Computed values

SevenNet-l3i5 (machine-learned potential) gives Ag2Mg6Pt in P-3m1, no. 164 an enthalpy of formation of -0.30 eV per atom. HSE06 hybrid DFT predicts that the (010) face of ordered In0.5Ga0.5As in Pmc2_1, no. 26 (7.2 Å film) has an ionization potential of 5.24 eV. GAM gives the (111) face of Cs2I6Po in Fm-3m, no. 225 (6.8 Å film) a calculated E_g of 1.83 eV. GGA-PBEsol predicts that a (100)-oriented film of NbPd8 (about 8 Å thick ({110} on the underlying cubic axes)) has a lattice parameter a of 3.901 angstrom, a lattice parameter b of 8.239 angstrom, a nearest-neighbor distance averaged over all atoms of 2.678 angstrom and an out-of-plane distance between the outermost atoms of 6.785 angstrom. GGA-PBEsol predicts that the (010) face of Pb4Se2SnTe3 in Cm, no. 8 (4.4 Å film) has a calculated E_g of 1.11 eV. HSE06 hybrid DFT gives a neutral Mg vacancy defect in ordered Mg0.5Hg0.5Se in I-42d, no. 122 (32-atom cell, from the pure elements) (remark: doubtful: it includes the strain energy of another functional's geometry) a defect formation enthalpy ΔH_f of 5.65 eV. r2SCAN meta-GGA predicts that Li substituting for Ni (next to 3 Co and 9 Ni) in FeCo2Ni4 in R3m (6.25% Li) has a N(E) within ~0.4 eV of E_F of 0.905 states/eV per atom, a spin polarization ratio near the Fermi energy of -69.83 %, a total magnetic moment per cell of 36.31 μB and a maximum local spin moment of 2.889 μB. HSE06 hybrid DFT predicts that the (110) face of Pt8Ta in I4/mmm, no. 139 (5.9 Å film) has an E_vac − E_F of 5.47 eV. r2SCAN meta-GGA gives Cl3FrTl in Fm-3m, no. 225 a lattice parameter a of 11.21 angstrom. GGA-PBEsol gives a neutral Be vacancy defect (10-fold site) in Be17Zr2 in R-3m, no. 166 (38-atom cell) a N(E) within ~0.4 eV of E_F of 0.188 states/eV per atom. GGA-PBEsol predicts that a neutral Mg-on-Au antisite in CaMg2Au2 in P4/mmm (30-atom cell, from the pure elements) has a defect formation enthalpy ΔH_f of 1.35 eV. GGA-PBEsol gives a neutral Pt vacancy defect (next to 2 Ag and 10 Pt) in Ag3Pt13 in P-6m2, no. 187 (48-atom cell) a N(E) within ~0.4 eV of E_F of 1.093 states/eV per atom. HSE06 hybrid DFT predicts that a neutral P vacancy defect (site 1 of 5) in ordered Ga0.4Al0.6P0.5Sb0.5 in P1, no. 1 (40-atom cell, from the pure elements) (remark: doubtful: it includes the strain energy of another functional's geometry) has a defect formation enthalpy ΔH_f of 4.00 eV. r2SCAN meta-GGA predicts that Al2AsB2P3 in P3m1, no. 156 has a mean atomic volume of 16.5 Å³/atom. PBEsol+U gives a neutral Li vacancy defect in F6Li2V in P4_2/mnm, no. 136 (36-atom cell) a calculated largest gap near E_F of 1.346 eV and a calculated ε(lowest unoccupied) − ε(highest occupied) of 0.000 eV. HISS predicts that N2Zr3 in Immm, no. 71 has a N(E) within ~0.2 eV of E_F of 0.324 states/eV per atom. r2SCAN meta-GGA predicts that Si on the B site (site 4 of 4) in AlB2P3 in P3m1, no. 156 (25% Si) has a lattice parameter a of 3.443 angstrom, a c of 17.96 angstrom, a doped-site bond distance d_avg, averaged over the 4 nearest neighbours of 2.234 angstrom and a ΔV_atom/V_atom of 6.872 %. rev-vdW-DF2 predicts that Be on the N site in CN in Pnnm, no. 58 (6.25% Be) (remark: doubtful: the moment doesn't fit the electron count, so bands are partly filled on this k-mesh) has a total magnetic moment per cell of 0.868 μB and a maximum local spin moment of 0.178 μB. r2SCAN meta-GGA predicts that the (100) face of Hf2In3Mg in Cmmm, no. 65 (8.3 Å film) has an E_surf of 1.49 J/m2. r2SCAN meta-GGA predicts that the (11-20) face of ordered CdS0.2Te0.8 in R3m, no. 160 (6.8 Å film) has an E_surf of 0.28 J/m2. DFT-LDA gives the (010) surface of InAlN2 in Pna21 (10.0 Å film) an ionization potential of 5.85 eV. BEEF-vdW predicts that ordered Hg0.25Zn0.75S0.75Se0.25 in R3m, no. 160 (remark: doubtful: it includes the strain energy of another functional's geometry) has an enthalpy of formation of -0.61 eV per atom. PET-OMat-S (machine-learned potential) predicts that Al3CuHfNiPdZr2 in Pm, no. 6 has an enthalpy of formation of -0.60 eV per atom. HSE06 hybrid DFT predicts that the (110) surface of Cd2OS in Cmc21 (10.5 Å film) (remark: doubtful: the cells may differ in a second way, such as a distortion that only some of them made, so their differences needn't come from the stated change) has an ionization potential of 6.26 eV.